Computed values

[r²SCAN] monoclinic Al(OH)F₂ (space group Cc): E_form = -2.94 eV atom⁻¹
[r²SCAN] orthorhombic Ce₃Pd₄Si₄ (space group Immm): E_form = -0.95 eV atom⁻¹